Calculated properties

* K2Ca2BiAs (P4mm): r2SCAN meta-GGA enthalpy of formation -0.94 eV per atom
* NiCu4 (I4/m): WC enthalpy of formation 0.02 eV per atom
* YRhSe (F-43m): r2SCAN meta-GGA enthalpy of formation -1.21 eV per atom
* InTiAl2Sb4 (I-4): DFT (PBEsol) enthalpy of formation 0.02 eV per atom